H-precovered 4H-SiC(000-1) surface with bilayer steps, bare only where the reaction needs open sites, reaction C3H8(g) → CH(CH3)2* + H* (dissociative adsorption) at two neighbouring atoms of a step's edge (bare Si and bare Si), 2.62 nm² supercell
functional: r2SCAN+rVV10
R(C-Si) in the transition-state geometry, new bond: 2.31 Å
R(H-Si) in the transition-state geometry, new bond: 2.03 Å
transition-state interatomic distance of the C–H bond broken in the reaction: 1.32 Å
lower bound on the size of the imaginary frequency along the reaction coordinate at the TS: 914 1/cm

β-Si3N4(0001) with 6.0 F and 6.0 NH per nm², ligand transfer F* + Si(CH3)4 → CH3* + SiF(CH3)3, which hands CH3 to a top Si atom (originally bonded to 3 N and 1 F), 1.50 nm² cell
functional: r2SCAN+rVV10
interatomic C-Si distance in the activated complex (bond made by the reaction): 1.96 Å
interatomic Si-F distance in the activated complex (bond made by the reaction): 2.22 Å
silicon-carbon distance in the transition-state geometry, for the bond that breaks: 2.30 Å
fluorine-silicon distance in the transition-state geometry, for the bond that breaks: 2.00 Å
lower bound on the barrier's imaginary frequency along the reaction coordinate at the transition state: 212 1/cm

H-capped silicon (100)-(2×1) surface, one H on each atom of the dimers, reaction hexyne → C6H10* (in which the surface's Si-Si bond parts; hexyne = 3-hexyne), surface cell area 1.18 nm²
functional: r2SCAN+rVV10
C-Si distance at the transition state (a bond that the reaction forms, shorter of two): 2.11 Å
C-Si distance at the transition state (a bond that the reaction forms, longer of two): 2.82 Å
transition-state distance of the cleaved Si-Si bond: 2.98 Å
lower bound for the imaginary normal-mode frequency of the first-order saddle point: 125 1/cm

alpha-cristobalite SiO2 (101) surface bearing 4.9 F per square nanometre, ligand transfer F* + AlCl(CH3)2 → CH3* + AlFCl(CH3), which hands CH3 to a top Si atom (originally bonded to 3 O and 1 F), 1.63 nm² supercell
functional: r2SCAN+rVV10
interatomic C-Si distance in the activated complex (bond made by the reaction): 2.15 Å
interatomic Al-F distance in the activated complex (bond made by the reaction): 1.81 Å
aluminum-carbon distance in the transition-state geometry, for the bond that breaks: 2.08 Å
fluorine-silicon distance in the transition-state geometry, for the bond that breaks: 1.78 Å
lower bound on the barrier's imaginary frequency along the reaction coordinate at the transition state: 29 1/cm